Simulation summary

formula	system	theory	remark	isotropic ²⁹Si hyperfine coupling a [MHz]	axial ²⁹Si hyperfine coupling b (A∥ = a + 2b) [MHz]
c-Si	C-Au pair (C_{Si}–Au_{Si}), charge -1, spin 1, about C3v symmetry, nucleus: Si with 4 Si at 2.36 Å, 7.69 Å from the atom with the most spin, mean of 6 alike	HSE06	the isotropic part lacks core polarization	-4.02	-0.90